Computed values

When Sc$_2$MgAu$_4$Al (space group R$\bar{3}$m, rhombohedral) is calculated with r2SCAN, the nearest-neighbour bond length d(Au–Al) is 2.78 Å, the nearest-neighbour bond length d(Sc–Au) is 2.84 Å and the nearest-neighbour bond length d(Mg–Au) is 2.87 Å.
When VPt$_3$ (space group Pmmn, orthorhombic) is calculated with r2SCAN, the nearest-neighbour bond length d(V–Pt) is 2.70 Å and the nearest-neighbour Pt–Pt distance is 2.73 Å.
We ran r2SCAN on perovskite cesium calcium hydride (space group Pm$\bar{3}$m, cubic) and found that its nearest-neighbour bond length d(Ca–H) is 2.30 Å and its nearest-neighbour bond length d(Cs–H) is 3.25 Å.
When Ba$_8$IrPt$_2$ (space group C2/m, monoclinic) is calculated with r2SCAN, the nearest-neighbour bond length d(Ba–Pt) is 2.98 Å and the nearest-neighbour bond length d(Ba–Ir) is 3.02 Å.
When Nb4Cr3Ru (space group Pmmm) is calculated with r2SCAN, the nearest-neighbour bond length d(Nb–Cr) is 2.64 Å and the nearest-neighbour bond length d(Nb–Ru) is 2.71 Å.
We ran r2SCAN on B11 TiAg (space group P4/nmm, tetragonal) and found that its nearest-neighbour bond length d(Ti–Ag) is 2.78 Å.
When CsYMnSe$_3$ (space group Cmcm, orthorhombic) is calculated with r2SCAN+rVV10, the nearest-neighbour bond length d(Mn–Se) is 2.48 Å, the nearest-neighbour bond length d(Y–Se) is 2.88 Å and the nearest-neighbour bond length d(Cs–Se) is 3.61 Å.
When Ca$_4$MgAu$_5$ (space group P4/mmm, tetragonal) is calculated with r2SCAN, the nearest-neighbour bond length d(Mg–Au) is 2.90 Å and the nearest-neighbour bond length d(Ca–Au) is 3.10 Å.
When Sc$_3$Mg$_3$CuGe$_2$ (space group P$\bar{6}$2m, hexagonal) is calculated with r2SCAN, the nearest-neighbour bond length d(Mg–Cu) is 2.64 Å, the nearest-neighbour bond length d(Mg–Ge) is 2.69 Å and the nearest-neighbour bond length d(Sc–Cu) is 2.90 Å.
When HgPaI$_6$ (space group C2/m, monoclinic) is calculated with r2SCAN+rVV10, the nearest-neighbour bond length d(Hg–I) is 2.97 Å and the nearest-neighbour bond length d(Pa–I) is 2.98 Å.
When HfTe (space group Pnma, orthorhombic) is calculated with r2SCAN, the nearest-neighbour bond length d(Hf–Te) is 2.88 Å.
When Ba$_3$Sr$_4$Ca$_4$ (space group C2/m, monoclinic) is calculated with r2SCAN, the nearest-neighbour Ca–Ca distance is 4.03 Å, the nearest-neighbour Ba–Ba distance is 4.05 Å and the nearest-neighbour Sr–Sr distance is 4.05 Å.
We ran r2SCAN on Zr$_2$NbIr$_9$ (space group P4/mmm, tetragonal) and found that its nearest-neighbour Ir–Ir distance is 2.74 Å, its nearest-neighbour bond length d(Nb–Ir) is 2.74 Å and its nearest-neighbour bond length d(Zr–Ir) is 2.78 Å.
We ran r2SCAN+rVV10 on K$_2$AgSn$_3$S$_8$ (space group R3m, rhombohedral) and found that its nearest-neighbour bond length d(Sn–S) is 2.55 Å, its nearest-neighbour bond length d(Ag–S) is 2.61 Å and its nearest-neighbour bond length d(K–S) is 2.97 Å.
We ran r2SCAN on BaIrN (space group P4$_2$/mmc, tetragonal) and found that its nearest-neighbour bond length d(Ir–N) is 1.89 Å and its nearest-neighbour bond length d(Ba–N) is 2.88 Å.
We ran r2SCAN on monoclinic Na3Mn2USe6 (space group C2/m, No. 12) and found that its nearest-neighbour bond length d(Mn–Se) is 2.74 Å, its nearest-neighbour bond length d(U–Se) is 2.77 Å and its nearest-neighbour bond length d(Na–Se) is 2.97 Å.